Q: What does LC-ωPBE-D3(BJ)/SMD//B3LYP-D4 give for oxidation by aqueous HO2⁻ of the Ge–Ge bond in germanium modeled as a GeH2(GeH3)–GeH3 cluster (one-step oxidation, [etchant] = 1 M, 6 extra explicit H2O) (remark: this method missed its lab check; the change with temperature is unreliable; ωB97M-V's barriers for Ge and SiGe are far above those from measured etch rates)?
A: The log10 of the Eyring rate per bond in s⁻¹ (80 °C, 1 mol/L of etchant) is -11.2.

Task: estimate the r2SCAN-D4/SMD//B3LYP-D4 result for aqueous-phase B–O bond scission by H2O in the B(OH)2–OSi(OH)3 cluster model of borosilicate glass (associative reaction in pure water with 6 more waters included explicitly) (remark: this method missed its lab check; the change with temperature is unreliable).
Answer: log10 of the Eyring rate per bond in s⁻¹ (80 °C, in pure water) 6.6 and log10 of the Eyring rate per bond in s⁻¹ (160 °C, in pure water) 5.9

Q: What does r2SCAN-D4/SMD//B3LYP-D4 give for H3PO4 attack on a SiF3-OSiH3 cluster representing SiO2 with Si–O bond rupture in aqueous medium (1 explicit waters beyond the reactants, c(etchant) = 1 mol/L, associative) (remark: this method missed its lab check; the change with temperature is unreliable)?
A: The log10 of the Eyring rate per bond in s⁻¹ (80 °C, 1 mol/L of etchant) is 3.0 and the log10 of the Eyring rate per bond in s⁻¹ (160 °C, 1 mol/L of etchant) is 3.0.

Task: estimate the LC-ωPBE-D3(BJ)/SMD//B3LYP-D4 result for the aqueous Al–P oxidation reaction between H2O2 and the AlCl2(H2O)–PH2 molecular cluster model of AlP (stepwise oxidative pathway, 1 M etchant, 3 added explicit waters) (remark: this method missed its lab check; the change with temperature is unreliable; the metal has fewer neighbors than in many solids, so may react far more easily than its film; the metal may hold too few waters; ωB97M-V's barriers on metals are below measured ones).
Answer: log10 of the Eyring rate per bond in s⁻¹ (80 °C, 1 mol/L of etchant) -3.1

Q: What does PBE0-D3(BJ)/SMD//B3LYP-D4 give for the aqueous oxidation of the Si-Ge bond of Si(GeH3)3-GeH3 (a cluster model of SiGe) by peracetic acid with HF (3 further explicit waters, etchant at 1 mol/L, its parts already together, one-step oxidation) (remark: this method missed its lab check; the change with temperature is unreliable; ωB97M-V's barriers for Ge and SiGe are far above those from measured etch rates)?
A: The log10 of the Eyring rate per bond in s⁻¹ (80 °C, 1 mol/L of preassociated etchant) is -6.0.

Q: What does PBE0-D3(BJ)/SMD//B3LYP-D4 give for the aqueous cleavage of the Si-O bond of Si(OH)3-OH by F⁻ (1 further explicit water, etchant at 1 mol/L, associative path) (remark: this method missed its lab check; the change with temperature is unreliable; with so few waters the barrier may be far off)?
A: The log10 of the Eyring rate per bond in s⁻¹ (80 °C, 1 mol/L of etchant) is 3.6.

Q: What does DLPNO-CCSD(T)/CBS//B3LYP-D4 plus ωB97M-V/SMD solvation give for the aqueous Ge–Si oxidation reaction between H2O2 and the Ge(SiH3)(OH)2–SiH3 molecular cluster model of SiGe (etchant conc. 1 M, multistep oxidation, 0 extra explicit H2O) (remark: this method missed its lab check; the change with temperature is unreliable; ωB97M-V's barriers for Ge and SiGe are far above those from measured etch rates)?
A: The log10 of the Eyring rate per bond in s⁻¹ (80 °C, 1 mol/L of etchant) is -6.3.

Task: estimate the LC-ωPBE-D3(BJ)/SMD//B3LYP-D4 result for the aqueous oxidation of the Si-P bond of SiH2(OH)-PH2 (a cluster model of phosphorus-doped silicon) by peracetic acid with HF (1 mol dm⁻³ preassociated etchant, 3 further water molecules treated explicitly, oxidation in more than one elementary step) (remark: this method missed its lab check; the change with temperature is unreliable; a lower path may exist).
Answer: log10 of the Eyring rate per bond in s⁻¹ (80 °C, 1 mol/L of preassociated etchant) -3.5

Task: estimate the r2SCAN-D4/SMD//B3LYP-D4 result for the aqueous cleavage of the Ga-O bond of Ga(OH)2(H2O)-OZn(OH)(H2O)2 (a cluster model of an oxide of In, Ga, Zn or Sn, such as IGZO or ITO) by H2O2 (keeping its O-O bond) (3 further explicit waters, etchant at 1 mol/L, a path on which the metal first binds the new group) (remark: this method missed its lab check; the change with temperature is unreliable; the metal has fewer neighbors than in many solids, so may react far more easily than its film; the metal may hold too few waters; ωB97M-V's barriers on metals are below measured ones; forms with a further bridge, which can be much lower, were left out).
Answer: log10 of the Eyring rate per bond in s⁻¹ (80 °C, 1 mol/L of etchant) 7.5

Q: What does LC-ωPBE-D3(BJ)/SMD//B3LYP-D4 give for the aqueous-phase H3PO4 attack that cleaves the Ga–O bond of the Ga-silicate model cluster Ga(OH)2(H2O)-OSi(OH)3 (1 M etchant, 3 more waters treated explicitly, bond from the metal to the incoming group forms first) (remark: this method missed its lab check; the change with temperature is unreliable; the metal has fewer neighbors than in many solids, so may react far more easily than its film; the metal may hold too few waters; ωB97M-V's barriers on metals are below measured ones; forms with a further bridge, which can be much lower, were left out)?
A: The log10 of the Eyring rate per bond in s⁻¹ (80 °C, 1 mol/L of etchant) is 9.0 and the log10 of the Eyring rate per bond in s⁻¹ (160 °C, 1 mol/L of etchant) is 8.7.

Q: What does LC-ωPBE-D3(BJ)/SMD//B3LYP-D4 give for HF attack on a Hf(OH)3-OHf(OH)3 cluster representing HfO2 with Hf–O bond rupture in aqueous medium (1 M etchant, 4 more waters treated explicitly, bond from the metal to the incoming group forms first) (remark: this method missed its lab check; the change with temperature is unreliable; the metal has fewer neighbors than in many solids, so may react far more easily than its film; the metal may hold too few waters; ωB97M-V's barriers on metals are below measured ones; forms with a further bridge, which can be much lower, were left out)?
A: The log10 of the Eyring rate per bond in s⁻¹ (80 °C, 1 mol/L of etchant) is 4.8.

Q: What does LC-ωPBE-D3(BJ)/SMD//B3LYP-D4 give for breaking of the silicon-oxygen (Si-O) bond of Si(CH2CH2CF3)(OH)2-OSiH3, a cluster model of a low-k film or a silane monolayer, by HF in water (associative attack at 1 molar etchant, with 3 more water molecules included explicitly) (remark: this method missed its lab check; the change with temperature is unreliable)?
A: The log10 of the Eyring rate per bond in s⁻¹ (80 °C, 1 mol/L of etchant) is 1.4.

Task: estimate the PBE0-D3(BJ)/SMD//B3LYP-D4 result for the aqueous oxidation of the Si-P bond of SiH2(OH)-PH2 (a cluster model of phosphorus-doped silicon) by H2O2 with HCl (1 mol dm⁻³ preassociated etchant, 3 further water molecules treated explicitly, oxidation in more than one elementary step) (remark: this method missed its lab check; the change with temperature is unreliable).
Answer: log10 of the Eyring rate per bond in s⁻¹ (80 °C, 1 mol/L of preassociated etchant) -0.7

Q: What does LC-ωPBE-D3(BJ)/SMD//B3LYP-D4 give for aqueous-phase rupture of the Si–O linkage by H2O in gallium silicate modeled as the cluster SiF3-OGa(OH)2(H2O) (associative reaction in pure water with 3 more waters included explicitly) (remark: this method missed its lab check; the change with temperature is unreliable; the metal has fewer neighbors than in many solids, so may react far more easily than its film; the metal may hold too few waters; forms with a further bridge, which can be much lower, were left out)?
A: The log10 of the Eyring rate per bond in s⁻¹ (80 °C, in pure water) is 6.6 and the log10 of the Eyring rate per bond in s⁻¹ (160 °C, in pure water) is 7.0.

Q: What does LC-ωPBE-D3(BJ)/SMD//B3LYP-D4 give for the aqueous cleavage of the Si-O bond of Si(OSiH3)(OH)2-OSiH3 (a cluster model of SiO2) by H3PO4 (6 further explicit waters, etchant at 1 mol/L, associative path) (remark: this method missed its lab check; the change with temperature is unreliable)?
A: The log10 of the Eyring rate per bond in s⁻¹ (80 °C, 1 mol/L of etchant) is 0.2 and the log10 of the Eyring rate per bond in s⁻¹ (160 °C, 1 mol/L of etchant) is 0.4.

Task: estimate the ωB97M-V/C-PCM//B3LYP-D4 result for the Si-H bond of Si(OSiH3)(SiH3)2-H, a model cluster for native silicon oxide, oxidized by aqueous H2SO5 (one-step oxidation by 1 molar preassociated etchant with 3 added explicit waters) (remark: this method missed its lab check; the change with temperature is unreliable).
Answer: log10 of the Eyring rate per bond in s⁻¹ (80 °C, 1 mol/L of preassociated etchant) -7.9 and log10 of the Eyring rate per bond in s⁻¹ (130 °C, 1 mol/L of preassociated etchant) -6.4

Q: What does PBE0-D3(BJ)/SMD//B3LYP-D4 give for the aqueous cleavage of the Ge-Si bond of GeH(SiH3)2-SiH3 (a cluster model of SiGe) by acid hydrolysis with H3O⁺ (3 further explicit waters, etchant at 1 mol/L, direct path with no adduct) (remark: this method missed its lab check; the change with temperature is unreliable; ωB97M-V's barriers for Ge and SiGe are far above those from measured etch rates)?
A: The log10 of the Eyring rate per bond in s⁻¹ (80 °C, 1 mol/L of etchant) is -18.8 and the log10 of the Eyring rate per bond in s⁻¹ (160 °C, 1 mol/L of etchant) is -14.6.

Task: estimate the LC-ωPBE-D3(BJ)/SMD//B3LYP-D4 result for aqueous-phase scission of the Si-N linkage of the cluster Si(NH2)3-N(SiH3)2 (model for Si3N4) by H2O2, keeping the O-O bond of H2O2 unbroken (associative attack at 1 molar etchant, with 3 more water molecules included explicitly) (remark: this method missed its lab check; the change with temperature is unreliable; probably overstates the barrier, as another protonated group would leave first; rough, as its top isn't a saddle; ωB97M-V's Si-N barriers are far below those from measured etch rates).
Answer: log10 of the Eyring rate per bond in s⁻¹ (80 °C, 1 mol/L of etchant) 0.4

Task: estimate the ωB97M-V/C-PCM//B3LYP-D4 result for the aqueous cleavage of the Ti-N bond of TiF3-NHTi(OH)3 (a cluster model of the oxidised surface of a nitride of Ti) by HCl (3 further explicit waters, etchant at 1 mol/L, its parts already together, a path on which the metal first binds the new group) (remark: this method missed its lab check; the change with temperature is unreliable; the metal has fewer neighbors than in many solids, so may react far more easily than its film; the metal may hold too few waters; ωB97M-V's barriers on metals are below measured ones; forms with a further bridge, which can be much lower, were left out).
Answer: log10 of the Eyring rate per bond in s⁻¹ (80 °C, 1 mol/L of preassociated etchant) 7.7

Q: What does r2SCAN-D4/SMD//B3LYP-D4 give for the aqueous cleavage of the Si-O bond of Si(CH3)2-O in the ring Si(CH3)2O(SiH2O)3 (a cluster model of a low-k organosilicate) by water (helped by H3PO4) (3 further explicit waters, etchant at 1 mol/L, direct path with no adduct) (remark: this method missed its lab check; the change with temperature is unreliable)?
A: The log10 of the Eyring rate per bond in s⁻¹ (80 °C, 1 mol/L of etchant) is -4.2 and the log10 of the Eyring rate per bond in s⁻¹ (160 °C, 1 mol/L of etchant) is -2.9.

Task: estimate the PBE0-D3(BJ)/SMD//B3LYP-D4 result for the aqueous reaction of the OH⁻ ion with B(OH)2-OSi(OH)3 (a model cluster for borosilicate glass) that breaks the B–O bond (associative attack at 1 molar etchant, with 4 more water molecules included explicitly) (remark: this method missed its lab check; the change with temperature is unreliable).
Answer: log10 of the Eyring rate per bond in s⁻¹ (80 °C, 1 mol/L of etchant) 6.5

Task: estimate the PBE0-D3(BJ)/SMD//B3LYP-D4 result for H3PO4-facilitated water attack on cluster-modeled SiO2 (SiF3-OSi(OSiH3)3) with Si-O bond rupture in an aqueous medium (associative attack at 1 molar etchant, with 3 more water molecules included explicitly) (remark: this method missed its lab check; the change with temperature is unreliable).
Answer: log10 of the Eyring rate per bond in s⁻¹ (80 °C, 1 mol/L of etchant) 6.0 and log10 of the Eyring rate per bond in s⁻¹ (160 °C, 1 mol/L of etchant) 5.2

Q: What does r2SCAN-D4/SMD//B3LYP-D4 give for Zr–N bond cleavage in ZrF3-NH2 (a cluster model of an oxidized zirconium nitride surface) by HF in aqueous solution (1 M etchant, 3 more waters treated explicitly, bond from the metal to the incoming group forms first) (remark: this method missed its lab check; the change with temperature is unreliable; the metal has fewer neighbors than in many solids, so may react far more easily than its film; the metal may hold too few waters; ωB97M-V's barriers on metals are below measured ones)?
A: The log10 of the Eyring rate per bond in s⁻¹ (80 °C, 1 mol/L of etchant) is 6.9.

Task: estimate the r2SCAN-D4/SMD//B3LYP-D4 result for the aqueous cleavage of the Si-O bond of Si(OH)3-OB(OH)3⁻ (a cluster model of borosilicate glass) by HF with H3PO4 (associative mechanism, 3 additional explicit waters, preformed etchant complex at 1 mol/L) (remark: this method missed its lab check; the change with temperature is unreliable).
Answer: log10 of the Eyring rate per bond in s⁻¹ (80 °C, 1 mol/L of preassociated etchant) 4.3 and log10 of the Eyring rate per bond in s⁻¹ (160 °C, 1 mol/L of preassociated etchant) 5.8

Task: estimate the LC-ωPBE-D3(BJ)/SMD//B3LYP-D4 result for the aqueous cleavage of the Si-O bond of SiF-O at a corner of the prism Si6O9, on the edge between its two triangles, whose other corners bear H (a cluster model of SiO2) by acid hydrolysis with H3O⁺ (associative attack at 1 molar etchant, with 3 more water molecules included explicitly) (remark: this method missed its lab check; the change with temperature is unreliable; a structure keeps a stray imaginary mode; probably too high, as the hydronium must stay beside the bond).
Answer: log10 of the Eyring rate per bond in s⁻¹ (80 °C, 1 mol/L of etchant) -4.4 and log10 of the Eyring rate per bond in s⁻¹ (160 °C, 1 mol/L of etchant) -3.1

Q: What does DLPNO-CCSD(T)/CBS//B3LYP-D4 plus ωB97M-V/SMD solvation give for the breaking of the Si-O bond in Si(OH)2F-OH with H2F3⁻ as the aqueous etching species (associative attack at 1 molar etchant, with 3 more water molecules included explicitly) (remark: this method missed its lab check; the change with temperature is unreliable)?
A: The log10 of the Eyring rate per bond in s⁻¹ (80 °C, 1 mol/L of etchant) is 6.2.

Task: estimate the r2SCAN-D4/SMD//B3LYP-D4 result for the aqueous cleavage of the Ge-Si bond of GeH2-Si on an edge of a ten-atom cage cut from silicon and capped with H, as on a (100) face, with Si elsewhere (a cluster model of SiGe) by water (3 additional explicit water molecules, pure water, direct pathway without an adduct) (remark: this method missed its lab check; the change with temperature is unreliable; rough, as its top isn't a saddle; ωB97M-V's barriers for Ge and SiGe are far above those from measured etch rates).
Answer: log10 of the Eyring rate per bond in s⁻¹ (80 °C, in pure water) -14.7 and log10 of the Eyring rate per bond in s⁻¹ (160 °C, in pure water) -11.0

Task: estimate the r2SCAN-D4/SMD//B3LYP-D4 result for the aqueous Ge–Si oxidation reaction between H2O2 and the GeH2(SiH3)–SiH3 molecular cluster model of SiGe (stepwise oxidative pathway, 1 M etchant, 4 added explicit waters) (remark: this method missed its lab check; the change with temperature is unreliable; ωB97M-V's barriers for Ge and SiGe are far above those from measured etch rates).
Answer: log10 of the Eyring rate per bond in s⁻¹ (80 °C, 1 mol/L of etchant) -1.9

Task: estimate the DLPNO-CCSD(T)/CBS//B3LYP-D4 plus ωB97M-V/SMD solvation result for Si-C bond cleavage of the SiF3-CH2OH cluster by F⁻ in aqueous solution (pristine or plasma-exposed low-k film model) (associative attack at 1 molar etchant, with 3 more water molecules included explicitly) (remark: this method missed its lab check; the change with temperature is unreliable).
Answer: log10 of the Eyring rate per bond in s⁻¹ (80 °C, 1 mol/L of etchant) -7.1

Q: What does r2SCAN-D4/SMD//B3LYP-D4 give for H2F3⁻ attack on the phosphosilicate glass (PSG) model cluster Si(OH)3-OPO(OH)2 in water with rupture of the Si–O bond (associative attack at 1 molar etchant, with 3 more water molecules included explicitly) (remark: this method missed its lab check; the change with temperature is unreliable)?
A: The log10 of the Eyring rate per bond in s⁻¹ (80 °C, 1 mol/L of etchant) is 7.2.

Task: estimate the PBE0-D3(BJ)/SMD//B3LYP-D4 result for the scission of the Si-N bond of SiF3-NHSiH3 (a Si3N4 model cluster) by HF2⁻ in aqueous solution (associative attack at 1 molar etchant, with 6 more water molecules included explicitly) (remark: this method missed its lab check; the change with temperature is unreliable; rough, as its top isn't a saddle; ωB97M-V's Si-N barriers are far below those from measured etch rates).
Answer: log10 of the Eyring rate per bond in s⁻¹ (80 °C, 1 mol/L of etchant) 6.9

Task: estimate the PBE0-D3(BJ)/SMD//B3LYP-D4 result for the aqueous cleavage of the Mo-O bond of MoO2(OH)-OMoO2OH (a cluster model of MoO3) by water (3 further explicit waters, in pure water, hydrolysis) (remark: this method missed its lab check; the change with temperature is unreliable; the metal has fewer neighbors than in many solids, so may react far more easily than its film; the metal may hold too few waters; ωB97M-V's barriers on metals are below measured ones; forms with a further bridge, which can be much lower, were left out).
Answer: log10 of the Eyring rate per bond in s⁻¹ (80 °C, in pure water) 8.2 and log10 of the Eyring rate per bond in s⁻¹ (160 °C, in pure water) 7.3